According to r2SCAN meta-GGA, the point defect O_C (next to 2 Hf, 2 Nb and 2 Ta) in Nb₂TaHfC₄ in Cmmm, orthorhombic (with 12.5% oxygen) has a DOS within ~0.4 eV of E_F of 0.270 states/eV per atom.
At the r2SCAN meta-GGA level, L21 InAg₂La shows a DOS within ~0.4 eV of E_F of 0.411 states/eV per atom.
According to MS2, W substituting for Hf in HfTi2N3 in P-3m1 (1 in 4) has a DOS within ~0.4 eV of E_F of 0.393 states/eV per atom.
According to GGA-PBEsol, the neutral point defect Baᵢ in Al₉Fe₂Ba in P6/mmm, hexagonal (24-atom host supercell) has a DOS within ~0.4 eV of E_F of 0.413 states/eV per atom.